Computed values

## aluminum- and hydrogen-doped tetragonal ZrO2 (space group P42/nmc) with Al on 6.25% of the cation sites and H on 3.12% of the anion sites, fully relaxed, single Zr30Al2O62H2 SQS
PBEsol results
remark: the same calculation in r2SCAN+rVV10 missed its lab check
mean static permittivity (at fixed strain): 43.0
lowest principal static permittivity (at fixed strain): 19.5
middle principal static permittivity (at fixed strain): 43.2
highest principal static permittivity (at fixed strain): 66.2

## perovskite SrTiO3 with 4 Sr replaced by Ba and 4 Ti by Hf in a supercell of 8 formula units, one SQS cell, fully relaxed to zero stress, Cc symmetry, pseudocubic axes with a ≤ b ≤ c, single domain at 0 K, constant strain
r2SCAN+rVV10 with PBEsol's Born charges and ε∞ results
remark: this method missed its lab check; omits the quantum motion that keeps real SrTiO3 non-polar
mean static permittivity: 49.5
static permittivity along a: 55.3
static permittivity along b: 46.7
static permittivity along c: 46.7

## rutile (101) TiO2/SnO2 SL, 1 and 3 cation planes in turn, stress-free, space group Pc, the ideal rutile cell's axes, single domain at 0 K and fixed strain
PBEsol results
remark: the same calculation in r2SCAN+rVV10 missed its lab check; undoped rutile TiO2 comes out much too soft
mean static permittivity: 22.2
static permittivity normal to the layers: 15.4
static permittivity along a: 21.2
static permittivity along b: 29.2
static permittivity along c: 16.2

## m-phase ZrO2 (P21/c) containing calcium at 6.25% and niobium at 12.5% of all cations, fully relaxed, single Zr26Nb4Ca2O64 SQS
LDA results
mean static permittivity (at fixed strain): 20.6
lowest principal static permittivity (at fixed strain): 16.6
middle principal static permittivity (at fixed strain): 21.6
highest principal static permittivity (at fixed strain): 23.6

## anion-substituted t-phase Hf0.5Zr0.5O2 (P42/nmc) with 3.12% N and 3.12% F on anion sites, fully relaxed, single Hf16Zr16O60N2F2 SQS
r²SCAN results
remark: the same calculation in r2SCAN+rVV10 missed its lab check; the tetragonal cell is distorted, and is tetragonal only on average
mean static permittivity (at fixed strain): 39.7
lowest principal static permittivity (at fixed strain): 19.4
middle principal static permittivity (at fixed strain): 43.2
highest principal static permittivity (at fixed strain): 56.4

## perovskite BaZrO3 with 1 Zr replaced by Ta and 1 O by N in a supercell of 8 formula units, stress-free P4 cell, most stable ordering found, pseudocubic frame with a ≤ b ≤ c, single-domain state at 0 K, strain held fixed
PBEsol results
remark: the same calculation in r2SCAN+rVV10 missed its lab check
mean static permittivity: 61.4
static permittivity along a: 65.0
static permittivity along b: 65.0
static permittivity along c: 54.2

## (K, Ta) co-doped Ruddlesden-Popper Sr5Ti4O13 (1 K on Sr sites and 1 Ta on Ti sites per 2 formula units), lowest-energy arrangement found, stress-free relaxation, SG C2, a ≤ b per the ideal Ruddlesden-Popper cell, single domain at 0 K with strain fixed
r2SCAN+rVV10 with PBEsol's Born charges and ε∞ results
remark: this method missed its lab check; the cell is polar, so this may be a frozen ferroelectric's response
mean static permittivity: 118
static permittivity along a: 160
static permittivity along b: 164
static permittivity along c: 28.8

## perovskite modification of GdScO3, (111)-oriented film under 0% biaxial strain, space group P21/c, pseudocubic axes with a ≤ b ≤ c, single domain, 0 K, constant strain
PBEsol results
remark: not checked against measurements; functionals give different space groups
mean static permittivity: 29.4
static permittivity normal to the film: 27.4
static permittivity along a: 33.6
static permittivity along b: 27.4
static permittivity along c: 27.4

## perovskite (BaZrO3)_8 cell with Y occupying 2 of the Ba positions and 1 more left vacant, lowest-energy ordering among those sampled, stress-free, SG Pmm2, pseudocubic lattice parameters a ≤ b ≤ c, single domain at 0 K under clamped (fixed-strain) conditions
LDA results
remark: the same calculation in r2SCAN+rVV10 missed its lab check
mean static permittivity: 29.3
static permittivity along a: 27.8
static permittivity along b: 28.9
static permittivity along c: 31.3

## anatase TiO2 with 2 Mg for Ti and 4 Sb for Ti in 12 formula units, lowest arrangement found, stress-free, space group P-1, the ideal anatase cell's axes a ≤ b, single domain at 0 K and fixed strain
LDA results
remark: the same calculation in r2SCAN+rVV10 missed its lab check
mean static permittivity: 20.3
static permittivity along a: 17.5
static permittivity along b: 28.2
static permittivity along c: 15.3

## perovskite SrTiO3 with 4 Bi for Sr and 4 Sc for Ti in 8 formula units, one quasi-random cell, stress-free, space group Cc, pseudocubic axes a ≤ b ≤ c, single domain at 0 K and fixed strain
LDA results
remark: the same calculation in r2SCAN+rVV10 missed its lab check; a very soft mode makes the permittivity uncertain along one axis; the cell is polar, so this may be a frozen ferroelectric's response; omits the quantum motion that keeps real SrTiO3 non-polar
mean static permittivity: 102
static permittivity along a: 76.3
static permittivity along b: 114
static permittivity along c: 114

## (111) superlattice composed of the perovskites CaTiO3 and CaHfO3, 2 and 2 cation planes in turn, stress-free, space group Pc, pseudocubic axes a ≤ b ≤ c, single domain at 0 K and fixed strain
LDA results
remark: the same calculation in r2SCAN+rVV10 missed its lab check; r2SCAN+rVV10 overestimates undoped CaTiO3's permittivity
mean static permittivity: 57.4
static permittivity normal to the layers: 50.6
static permittivity along a: 63.8
static permittivity along b: 54.2
static permittivity along c: 54.2

## B1 SrO with 8 substitutional Ba on the Sr sublattice per 16-formula-unit supercell, single stress-free SQS, space group P1, pseudocubic axes a ≤ b ≤ c, single-domain response at 0 K and constant strain
r2SCAN+rVV10 with PBEsol's Born charges and ε∞ results
remark: this method missed its lab check
mean static permittivity: 37.8
static permittivity along a: 42.0
static permittivity along b: 35.7
static permittivity along c: 35.9

## monoclinic (P21/c) ZrO2 with La on 3.12% of the cation sites and H on 1.56% of the anion sites, stress-free, one quasi-random Zr31LaO63H cell
r²SCAN results
mean static permittivity (at fixed strain): 20.5
lowest principal static permittivity (at fixed strain): 16.9
middle principal static permittivity (at fixed strain): 21.5
highest principal static permittivity (at fixed strain): 23.0

## m-phase ZrO2 (P21/c) containing barium at 3.12% and tungsten at 3.12% of all cations, fully relaxed, single Zr30BaWO64 SQS
r²SCAN results
mean static permittivity (at fixed strain): 21.9
lowest principal static permittivity (at fixed strain): 17.7
middle principal static permittivity (at fixed strain): 23.1
highest principal static permittivity (at fixed strain): 24.9

## m-phase ZrO2 (P21/c) containing magnesium at 6.25% and molybdenum at 6.25% of all cations, fully relaxed, single Zr28Mg2Mo2O64 SQS
PBEsol results
mean static permittivity (at fixed strain): 22.5
lowest principal static permittivity (at fixed strain): 17.9
middle principal static permittivity (at fixed strain): 23.8
highest principal static permittivity (at fixed strain): 25.7